Relaxed structures from a DFT study of these cases:
- interstitial H in NbSi2 (P6222)
- interstitial H next to a vacancy of Nb in NbSi2 (P6222)
- off-center H on Si's site in NbSi2 (P6222)

They can include metastable forms and reference structures, such as a clean host or a free molecule. Learned potentials proposed many of the starting structures, and made any amorphous part.

A periodic cell (HNb81Si161), relaxed in r2SCAN:
243
Lattice="14.3803 0 0 -7.1902 12.4537 0 0 0 19.755" pbc="T T T"
Si 1.161 0.652 1.102
Si 5.916 0.666 1.111
Si 10.727 0.657 1.097
Nb -1.187 2.08 1.099
Nb 3.584 2.082 1.077
Nb 8.391 2.076 1.097
Si 1.242 3.484 1.111
Si 6.048 3.489 1.094
Si 10.841 3.487 1.098
Si -1.267 4.815 1.091
Si 3.556 4.802 1.117
Si 8.328 4.811 1.1
Nb 1.193 6.213 1.104
Nb 5.988 6.224 1.096
Nb 10.78 6.224 1.097
Si -1.141 7.643 1.098
Si 3.652 7.641 1.099
Si 8.445 7.64 1.099
Si -3.649 8.958 1.095
Si 1.141 8.957 1.098
Si 5.934 8.962 1.099
Nb -1.193 10.377 1.097
Nb 3.595 10.38 1.096
Nb 8.387 10.375 1.102
Si -3.533 11.793 1.096
Si 1.252 11.796 1.1
Si 6.052 11.799 1.1
H 2.247 2.772 2.25
Nb 7.182 0.004 3.291
Nb 11.988 0.004 3.292
Si 9.585 1.315 3.292
Si 0.086 1.373 3.289
Si 4.702 1.38 3.31
Si 7.177 2.822 3.291
Si 11.988 2.822 3.296
Nb 9.584 4.147 3.292
Nb -0.051 4.172 3.294
Nb 4.83 4.161 3.3
Si 2.397 5.433 3.307
Si -2.396 5.459 3.293
Si 7.177 5.454 3.3
Si 0.001 6.977 3.297
Si 4.789 6.977 3.291
Si 9.585 6.978 3.293
Nb -2.398 8.303 3.294
Nb 2.396 8.285 3.293
Nb 7.188 8.3 3.292
Si -4.795 9.615 3.292
Si 0 9.62 3.295
Si 4.79 9.619 3.292
Si -2.394 11.148 3.291
Si 2.395 11.139 3.292
Si 7.182 11.143 3.296
Nb -4.796 12.382 3.292
Si 3.504 3.463 5.425
Si 1.279 4.776 5.446
Si 3.609 0.71 5.461
Si 8.442 0.658 5.489
Si 13.253 0.663 5.471
Nb 1.178 2.081 5.524
Nb 5.994 2.074 5.493
Nb 10.777 2.077 5.489
Si -1.264 3.493 5.493
Si 8.328 3.49 5.488
Si 6.035 4.806 5.502
Si 10.838 4.812 5.487
Nb -1.198 6.226 5.489
Nb 3.598 6.238 5.49
Nb 8.39 6.226 5.488
Si -3.654 7.643 5.486
Si 1.138 7.641 5.486
Si 5.935 7.643 5.489
Si -1.144 8.964 5.485
Si 3.651 8.959 5.489
Si 8.439 8.959 5.49
Nb -3.602 10.382 5.48
Nb 1.194 10.382 5.488
Nb 5.984 10.375 5.49
Si -6.059 11.796 5.49
Si -1.267 11.803 5.486
Si 3.538 11.798 5.486
Si 3.545 4.785 7.649
Si 1.15 0.665 7.679
Si 5.933 0.657 7.684
Si 10.73 0.658 7.683
Nb -1.189 2.074 7.677
Nb 3.6 2.077 7.69
Nb 8.392 2.075 7.686
Si 1.262 3.495 7.684
Si 6.048 3.49 7.684
Si 10.843 3.495 7.682
Si -1.251 4.812 7.682
Si 8.331 4.81 7.683
Nb -3.595 6.227 7.683
Nb 1.2 6.224 7.674
Nb 5.991 6.228 7.687
Si -1.141 7.645 7.682
Si 3.649 7.643 7.686
Si 8.445 7.644 7.683
Si -3.653 8.965 7.681
Si 1.142 8.96 7.68
Si 5.935 8.961 7.684
Nb -1.198 10.378 7.682
Nb 3.597 10.379 7.683
Nb 8.387 10.378 7.683
Si -3.537 11.806 7.671
Si 1.256 11.794 7.683
Si 6.047 11.8 7.679
Nb 2.397 0 9.879
Nb 7.19 0 9.878
Nb 11.982 -0.001 9.88
Si 0.001 1.316 9.876
Si 4.795 1.318 9.88
Si 9.589 1.317 9.877
Si 2.398 2.837 9.878
Si 7.19 2.834 9.877
Si 11.986 2.832 9.877
Nb 9.589 4.15 9.879
Nb 0 4.152 9.878
Nb 4.795 4.153 9.877
Si -2.395 5.468 9.876
Si 2.405 5.47 9.867
Si 7.192 5.468 9.879
Si 0.002 6.983 9.873
Si 4.792 6.984 9.879
Si 9.588 6.986 9.878
Nb -2.396 8.303 9.877
Nb 2.396 8.303 9.877
Nb 7.191 8.303 9.879
Si -4.793 9.621 9.877
Si 0.001 9.62 9.877
Si 4.794 9.62 9.878
Si -2.4 11.136 9.874
Si 2.397 11.136 9.878
Si 7.189 11.137 9.877
Si 3.652 0.659 12.073
Si 8.446 0.659 12.073
Si 13.24 0.659 12.073
Nb 1.199 2.076 12.072
Nb 5.992 2.077 12.073
Nb 10.786 2.076 12.072
Si -1.255 3.493 12.072
Si 3.538 3.494 12.072
Si 8.332 3.492 12.073
Si 1.258 4.813 12.068
Si 6.05 4.81 12.073
Si 10.844 4.81 12.072
Nb -1.197 6.227 12.071
Nb 3.595 6.228 12.073
Nb 8.389 6.227 12.073
Si -3.651 7.644 12.072
Si 1.141 7.644 12.072
Si 5.934 7.644 12.073
Si -1.141 8.961 12.072
Si 3.652 8.962 12.073
Si 8.447 8.961 12.073
Nb -3.595 10.378 12.073
Nb 1.198 10.379 12.073
Nb 5.992 10.378 12.073
Si -6.05 11.795 12.072
Si -1.256 11.794 12.072
Si 3.537 11.795 12.073
Si 1.141 0.659 14.267
Si 5.934 0.659 14.268
Si 10.728 0.659 14.268
Nb -1.198 2.076 14.267
Nb 3.595 2.076 14.267
Nb 8.388 2.076 14.268
Si 1.255 3.494 14.266
Si 6.049 3.493 14.268
Si 10.843 3.492 14.267
Si -1.256 4.811 14.266
Si 3.537 4.811 14.268
Si 8.331 4.81 14.267
Nb -3.596 6.227 14.267
Nb 1.198 6.227 14.267
Nb 5.991 6.227 14.268
Si -1.141 7.644 14.267
Si 3.653 7.644 14.268
Si 8.445 7.644 14.268
Si -3.653 8.961 14.267
Si 1.14 8.961 14.268
Si 5.934 8.961 14.268
Nb -5.992 10.378 14.267
Nb -1.199 10.378 14.268
Nb 3.595 10.379 14.268
Si -3.537 11.795 14.268
Si 1.256 11.795 14.268
Si 6.049 11.795 14.268
Nb 2.396 -0.001 16.461
Nb 7.19 0 16.463
Nb 11.984 0 16.462
Si -0.001 1.317 16.462
Si 4.791 1.317 16.464
Si 9.586 1.316 16.464
Si 2.394 2.833 16.461
Si 7.188 2.833 16.463
Si 11.984 2.834 16.463
Nb -0.002 4.153 16.459
Nb 4.793 4.15 16.461
Nb 9.586 4.15 16.462
Si -2.398 5.468 16.461
Si 2.395 5.471 16.463
Si 7.189 5.468 16.463
Si 0.001 6.985 16.462
Si 4.793 6.985 16.464
Si 9.587 6.985 16.462
Nb -2.397 8.302 16.462
Nb 2.396 8.302 16.463
Nb 7.19 8.302 16.463
Si -4.794 9.62 16.462
Si 0 9.62 16.463
Si 4.793 9.619 16.463
Si -2.396 11.137 16.464
Si 2.396 11.136 16.463
Si 7.19 11.136 16.462
Si 3.644 0.663 18.659
Si 8.444 0.658 18.658
Si 13.24 0.658 18.659
Nb 1.196 2.077 18.658
Nb 5.989 2.076 18.658
Nb 10.784 2.075 18.655
Si -1.255 3.492 18.656
Si 3.529 3.502 18.657
Si 8.331 3.493 18.658
Si 1.259 4.806 18.657
Si 6.047 4.809 18.658
Si 10.842 4.809 18.657
Nb -1.198 6.227 18.655
Nb 3.595 6.226 18.66
Nb 8.388 6.227 18.656
Si -3.651 7.643 18.657
Si 1.143 7.641 18.662
Si 5.935 7.644 18.658
Si -1.141 8.961 18.657
Si 3.652 8.959 18.659
Si 8.446 8.961 18.659
Nb -3.594 10.377 18.657
Nb 1.198 10.377 18.659
Nb 5.99 10.378 18.658
Si -6.049 11.795 18.66
Si -1.254 11.799 18.662
Si 3.538 11.795 18.658

A periodic cell (HNb81Si161), relaxed in r2SCAN:
243
Lattice="14.3803 0 0 -7.1902 12.4537 0 0 0 19.755" pbc="T T T"
Nb 3.619 2.076 1.044
Si 1.182 0.703 1.123
Si 5.917 0.664 1.118
Si 10.728 0.659 1.096
Nb 8.39 2.076 1.096
Nb 13.173 2.072 1.094
Si 1.274 3.505 1.094
Si 6.048 3.492 1.095
Si 10.841 3.489 1.099
Si -1.251 4.803 1.09
Si 3.502 4.766 1.141
Si 8.33 4.81 1.1
Nb -3.596 6.226 1.097
Nb 1.192 6.23 1.097
Nb 5.987 6.227 1.098
Si -1.141 7.644 1.098
Si 3.652 7.64 1.102
Si 8.445 7.641 1.1
Si -3.647 8.96 1.094
Si 1.141 8.965 1.101
Si 5.933 8.963 1.1
Nb -5.989 10.382 1.103
Nb -1.193 10.375 1.096
Nb 3.595 10.381 1.098
Si -3.529 11.796 1.093
Si 1.252 11.798 1.101
Si 6.057 11.8 1.097
H 1.59 3.26 2.742
Nb 7.185 0.007 3.295
Nb 11.989 0.005 3.291
Si 0.062 1.346 3.293
Si 9.586 1.318 3.292
Si 4.68 1.397 3.308
Si 7.181 2.823 3.291
Si 11.988 2.827 3.291
Nb -0.004 4.145 3.286
Nb 9.589 4.149 3.293
Nb 4.826 4.161 3.298
Si -2.4 5.468 3.289
Si 2.402 5.475 3.308
Si 7.179 5.454 3.298
Si 0.001 6.985 3.295
Si 4.791 6.977 3.291
Si 9.585 6.977 3.292
Nb -2.397 8.302 3.292
Nb 2.396 8.297 3.294
Nb 7.188 8.3 3.292
Si -4.795 9.614 3.292
Si -0.001 9.623 3.296
Si 4.792 9.62 3.292
Si 2.395 11.142 3.293
Si 7.183 11.14 3.294
Si -2.391 11.152 3.29
Nb -4.794 12.381 3.294
Si 3.508 3.458 5.428
Si 3.61 0.707 5.464
Si 8.446 0.659 5.489
Si 13.246 0.662 5.478
Nb 1.182 2.083 5.52
Nb 5.998 2.071 5.492
Nb 10.783 2.078 5.487
Si -1.251 3.492 5.486
Si 8.33 3.49 5.487
Si 1.282 4.783 5.458
Si 6.037 4.803 5.501
Si 10.841 4.811 5.488
Nb -1.196 6.226 5.484
Nb 3.6 6.238 5.493
Nb 8.389 6.226 5.488
Si -3.654 7.642 5.486
Si 1.138 7.643 5.485
Si 5.936 7.643 5.489
Si -1.145 8.965 5.486
Si 3.654 8.959 5.49
Si 8.44 8.959 5.49
Nb -3.6 10.382 5.481
Nb 1.195 10.383 5.488
Nb 5.986 10.375 5.49
Si -6.057 11.795 5.492
Si -1.266 11.803 5.487
Si 3.539 11.797 5.486
Si 3.548 4.784 7.649
Si 1.149 0.664 7.679
Si 5.933 0.657 7.684
Si 10.731 0.659 7.683
Nb -1.188 2.074 7.677
Nb 3.598 2.074 7.692
Nb 8.392 2.076 7.685
Si 1.262 3.493 7.685
Si 6.049 3.489 7.683
Si 10.846 3.494 7.681
Si -1.25 4.812 7.679
Si 8.332 4.809 7.682
Nb -3.594 6.227 7.682
Nb 1.202 6.225 7.676
Nb 5.993 6.228 7.687
Si -1.139 7.643 7.68
Si 3.651 7.643 7.688
Si 8.446 7.643 7.683
Si -3.652 8.965 7.681
Si 1.142 8.96 7.681
Si 5.936 8.961 7.685
Nb -5.992 10.377 7.684
Nb -1.196 10.378 7.682
Nb 3.598 10.38 7.683
Si -3.535 11.805 7.671
Si 1.256 11.795 7.683
Si 6.048 11.798 7.682
Nb 2.398 0 9.877
Nb 7.19 0 9.878
Nb 11.983 -0.001 9.88
Si 0.001 1.316 9.876
Si 4.796 1.317 9.88
Si 9.589 1.317 9.877
Si 2.398 2.837 9.878
Si 7.191 2.833 9.877
Si 11.988 2.832 9.877
Nb 9.589 4.15 9.878
Nb 0.001 4.153 9.877
Nb 4.795 4.152 9.876
Si -2.394 5.468 9.875
Si 2.406 5.469 9.867
Si 7.193 5.467 9.879
Si 0.002 6.983 9.874
Si 4.793 6.984 9.879
Si 9.588 6.985 9.878
Nb -2.396 8.302 9.876
Nb 2.397 8.302 9.878
Nb 7.191 8.303 9.879
Si -4.792 9.62 9.877
Si 0.001 9.619 9.877
Si 4.794 9.62 9.878
Si -2.399 11.136 9.874
Si 2.397 11.136 9.878
Si 7.189 11.137 9.878
Si 3.652 0.659 12.072
Si 8.446 0.659 12.073
Si 13.24 0.659 12.073
Nb 1.199 2.076 12.071
Nb 5.992 2.077 12.073
Nb 10.786 2.076 12.072
Si -1.255 3.493 12.071
Si 3.539 3.494 12.072
Si 8.332 3.493 12.072
Si 1.258 4.813 12.068
Si 6.05 4.811 12.073
Si 10.844 4.81 12.072
Nb -1.197 6.227 12.071
Nb 3.595 6.228 12.073
Nb 8.389 6.227 12.073
Si -3.651 7.644 12.072
Si 1.141 7.644 12.072
Si 5.934 7.644 12.073
Si -1.141 8.961 12.071
Si 3.653 8.962 12.073
Si 8.447 8.961 12.073
Nb -3.595 10.378 12.073
Nb 1.198 10.379 12.073
Nb 5.992 10.378 12.074
Si -6.049 11.795 12.072
Si -1.256 11.794 12.071
Si 3.537 11.795 12.073
Si 1.141 0.66 14.267
Si 5.934 0.658 14.267
Si 10.728 0.659 14.268
Nb -1.198 2.077 14.266
Nb 3.595 2.076 14.267
Nb 8.388 2.076 14.268
Si 1.256 3.495 14.264
Si 6.049 3.493 14.267
Si 10.842 3.493 14.267
Si -1.258 4.811 14.265
Si 3.536 4.811 14.268
Si 8.33 4.81 14.268
Nb -3.596 6.227 14.267
Nb 1.198 6.228 14.266
Nb 5.991 6.227 14.269
Si -1.141 7.644 14.266
Si 3.653 7.644 14.268
Si 8.445 7.644 14.268
Si -3.654 8.961 14.267
Si 1.141 8.961 14.267
Si 5.934 8.961 14.269
Nb -5.992 10.378 14.267
Nb -1.198 10.378 14.266
Nb 3.595 10.379 14.268
Si -3.537 11.795 14.268
Si 1.257 11.795 14.268
Si 6.05 11.794 14.269
Nb 2.395 -0.001 16.461
Nb 11.983 0 16.462
Si -0.001 1.317 16.46
Si 4.792 1.315 16.462
Si 9.585 1.317 16.463
Si 2.395 2.836 16.46
Si 7.188 2.831 16.463
Si 11.982 2.832 16.462
Nb 9.585 4.149 16.462
Nb -0.003 4.152 16.457
Nb 4.793 4.153 16.461
Si -2.399 5.468 16.461
Si 2.395 5.471 16.465
Si 7.188 5.468 16.464
Si -0.002 6.986 16.46
Si 4.79 6.983 16.468
Si 9.585 6.985 16.463
Nb -2.398 8.302 16.461
Nb 2.397 8.302 16.463
Nb 7.189 8.302 16.464
Si -4.795 9.621 16.463
Si -0.001 9.621 16.462
Si 4.792 9.62 16.464
Si -2.395 11.136 16.463
Si 2.397 11.136 16.463
Si 7.193 11.136 16.466
Nb 0.001 12.452 16.46
Nb 1.196 2.079 18.649
Si 3.535 3.495 18.648
Si 3.646 0.659 18.655
Si 8.444 0.658 18.658
Si 13.243 0.658 18.659
Nb 5.981 2.072 18.662
Nb 10.783 2.076 18.656
Si -1.256 3.489 18.653
Si 8.328 3.496 18.66
Si 1.247 4.812 18.652
Si 6.043 4.811 18.659
Si 10.842 4.808 18.658
Nb -1.198 6.227 18.656
Nb 3.589 6.223 18.67
Nb 8.387 6.226 18.658
Si -3.653 7.643 18.657
Si 1.142 7.644 18.655
Si 5.933 7.643 18.66
Si -1.144 8.962 18.656
Si 3.651 8.958 18.661
Si 8.445 8.965 18.66
Nb -3.595 10.376 18.656
Nb 1.196 10.379 18.659
Nb 5.992 10.378 18.659
Si -6.051 11.807 18.669
Si -1.254 11.8 18.662
Si 3.538 11.795 18.658

A periodic cell (HNb81Si161), relaxed in r2SCAN:
243
Lattice="14.3803 0 0 -7.1902 12.4537 0 0 0 19.755" pbc="T T T"
Si 1.196 0.724 1.123
Si 5.917 0.663 1.117
Si 10.73 0.659 1.096
Nb -1.193 2.073 1.102
Nb 3.612 2.08 1.05
Nb 8.393 2.076 1.097
Si 1.29 3.472 1.131
Si 6.051 3.495 1.095
Si 10.847 3.489 1.098
Si -1.24 4.805 1.094
Si 3.505 4.769 1.146
Si 8.333 4.811 1.1
Nb -3.593 6.225 1.097
Nb 1.197 6.238 1.096
Nb 5.991 6.228 1.097
Si -1.141 7.643 1.097
Si 3.655 7.641 1.1
Si 8.446 7.642 1.099
Si -3.646 8.959 1.094
Si 1.142 8.961 1.097
Si 5.936 8.962 1.099
Nb -5.986 10.382 1.102
Nb -1.191 10.374 1.095
Nb 3.597 10.381 1.097
Si -3.528 11.796 1.093
Si 1.253 11.798 1.1
Si 6.06 11.802 1.097
Nb 7.184 0.005 3.295
Si 0.039 1.294 3.28
Si 9.587 1.314 3.292
Si 4.684 1.392 3.304
Si 7.181 2.821 3.29
Si 11.986 2.824 3.292
Nb -0.003 4.139 3.298
Nb 9.591 4.147 3.293
Nb 4.831 4.161 3.298
Si -2.399 5.461 3.293
Si 2.404 5.459 3.289
Si 7.181 5.454 3.298
Si 0.001 6.98 3.293
Si 4.791 6.974 3.288
Si 9.587 6.976 3.292
Nb -2.396 8.301 3.293
Nb 2.397 8.29 3.293
Nb 7.189 8.299 3.292
Si -4.792 9.611 3.291
Si 0 9.621 3.295
Si 4.791 9.617 3.292
Si -2.389 11.147 3.29
Si 2.393 11.137 3.292
Si 7.184 11.125 3.292
Nb -4.793 12.371 3.293
Nb 4.793 12.446 3.292
H 1.446 2.888 3.685
Si 3.523 3.453 5.441
Si 3.615 0.703 5.46
Si 8.445 0.658 5.49
Si 13.241 0.667 5.478
Nb 1.183 2.106 5.471
Nb 5.998 2.071 5.491
Nb 10.782 2.078 5.487
Si -1.254 3.493 5.492
Si 8.331 3.489 5.486
Si 1.269 4.819 5.472
Si 6.041 4.804 5.5
Si 10.841 4.812 5.487
Nb -1.197 6.228 5.487
Nb 3.6 6.233 5.487
Nb 8.391 6.225 5.487
Si -3.653 7.642 5.486
Si 1.137 7.644 5.485
Si 5.935 7.642 5.488
Si -1.144 8.965 5.486
Si 3.654 8.957 5.491
Si 8.441 8.958 5.49
Nb -3.601 10.382 5.481
Nb 1.194 10.382 5.489
Nb 5.988 10.379 5.49
Si -6.051 11.796 5.493
Si -1.264 11.802 5.486
Si 3.537 11.796 5.488
Si 3.545 4.786 7.65
Si 1.149 0.663 7.681
Si 5.932 0.658 7.683
Si 10.73 0.66 7.683
Nb -1.191 2.075 7.678
Nb 3.594 2.072 7.689
Nb 8.392 2.076 7.685
Si 1.256 3.492 7.676
Si 6.048 3.488 7.683
Si 10.844 3.494 7.682
Si -1.252 4.813 7.682
Si 8.332 4.809 7.682
Nb -3.595 6.227 7.683
Nb 1.199 6.228 7.681
Nb 5.993 6.227 7.686
Si -1.141 7.646 7.682
Si 3.651 7.642 7.684
Si 8.446 7.643 7.683
Si -3.653 8.964 7.68
Si 1.142 8.961 7.682
Si 5.934 8.96 7.683
Nb -5.993 10.379 7.682
Nb -1.197 10.378 7.683
Nb 3.596 10.379 7.683
Si -3.536 11.804 7.671
Si 1.255 11.795 7.683
Si 6.048 11.799 7.681
Nb 2.397 0 9.877
Nb 7.189 0.001 9.878
Nb 11.983 0 9.879
Si 0.001 1.317 9.877
Si 4.793 1.317 9.879
Si 9.588 1.317 9.877
Si 2.397 2.837 9.877
Si 7.19 2.834 9.876
Si 11.987 2.833 9.877
Nb 9.589 4.15 9.878
Nb 0.001 4.153 9.876
Nb 4.794 4.151 9.874
Si -2.396 5.469 9.877
Si 2.404 5.467 9.869
Si 7.192 5.468 9.879
Si 0.001 6.985 9.876
Si 4.792 6.984 9.878
Si 9.587 6.985 9.878
Nb -2.397 8.303 9.877
Nb 2.397 8.302 9.878
Nb 7.19 8.303 9.878
Si -4.793 9.621 9.877
Si 0 9.62 9.877
Si 4.794 9.62 9.878
Si -2.399 11.136 9.875
Si 2.397 11.137 9.878
Si 7.19 11.137 9.877
Si 3.651 0.659 12.072
Si 8.446 0.659 12.073
Si 13.24 0.659 12.073
Nb 1.199 2.076 12.072
Nb 5.992 2.077 12.072
Nb 10.786 2.076 12.072
Si -1.255 3.494 12.071
Si 3.539 3.494 12.072
Si 8.331 3.492 12.072
Si 1.257 4.813 12.069
Si 6.049 4.811 12.072
Si 10.843 4.81 12.073
Nb -1.198 6.227 12.072
Nb 3.595 6.227 12.072
Nb 8.389 6.227 12.073
Si -3.652 7.644 12.072
Si 1.141 7.644 12.072
Si 5.934 7.644 12.073
Si -1.141 8.961 12.072
Si 3.653 8.961 12.073
Si 8.446 8.961 12.072
Nb -3.595 10.378 12.072
Nb 1.198 10.379 12.073
Nb 5.992 10.378 12.073
Si -6.049 11.795 12.072
Si -1.256 11.794 12.071
Si 3.537 11.795 12.073
Si 1.142 0.659 14.266
Si 5.934 0.659 14.267
Si 10.728 0.659 14.268
Nb -1.199 2.077 14.266
Nb 3.595 2.076 14.266
Nb 8.388 2.076 14.268
Si 1.255 3.495 14.266
Si 6.049 3.493 14.267
Si 10.843 3.492 14.267
Si -1.256 4.811 14.267
Si 3.535 4.812 14.27
Si 8.33 4.81 14.267
Nb -3.596 6.227 14.268
Nb 1.199 6.228 14.267
Nb 5.991 6.227 14.269
Si -1.14 7.644 14.267
Si 3.653 7.644 14.268
Si 8.445 7.644 14.268
Si -3.653 8.961 14.267
Si 1.141 8.961 14.267
Si 5.934 8.961 14.269
Nb -5.992 10.378 14.267
Nb -1.198 10.378 14.267
Nb 3.596 10.379 14.268
Si -3.537 11.794 14.267
Si 1.257 11.795 14.267
Si 6.05 11.794 14.269
Nb 2.396 0 16.46
Nb 11.984 0 16.462
Si -0.002 1.316 16.457
Si 4.793 1.316 16.462
Si 9.586 1.317 16.463
Si 2.397 2.839 16.459
Si 7.188 2.832 16.463
Si 11.984 2.833 16.463
Nb 9.586 4.149 16.462
Nb -0.001 4.152 16.463
Nb 4.794 4.153 16.461
Si -2.398 5.468 16.462
Si 2.391 5.47 16.471
Si 7.189 5.468 16.464
Si 0.001 6.984 16.463
Si 4.791 6.982 16.468
Si 9.586 6.985 16.462
Nb -2.397 8.302 16.461
Nb 2.397 8.302 16.463
Nb 7.189 8.302 16.464
Si -4.794 9.621 16.463
Si 0 9.62 16.462
Si 4.793 9.62 16.464
Si -2.395 11.137 16.463
Si 2.397 11.136 16.463
Si 7.193 11.136 16.466
Nb 0.001 12.452 16.461
Nb 1.194 2.076 18.64
Si 3.645 0.662 18.656
Si 8.443 0.659 18.658
Si 13.241 0.66 18.658
Nb 5.982 2.074 18.663
Nb 10.782 2.076 18.655
Si -1.254 3.487 18.658
Si 3.532 3.495 18.652
Si 8.33 3.495 18.659
Si 1.248 4.789 18.685
Si 6.043 4.812 18.659
Si 10.844 4.808 18.657
Nb -1.197 6.226 18.656
Nb 3.592 6.224 18.669
Nb 8.389 6.226 18.658
Si -3.652 7.643 18.657
Si 1.144 7.643 18.655
Si 5.935 7.644 18.658
Si -1.141 8.961 18.656
Si 3.652 8.959 18.661
Si 8.446 8.964 18.659
Nb -3.594 10.376 18.656
Nb 1.196 10.379 18.657
Nb 5.992 10.379 18.659
Si -6.05 11.807 18.669
Si -1.253 11.8 18.662
Si 3.538 11.795 18.658
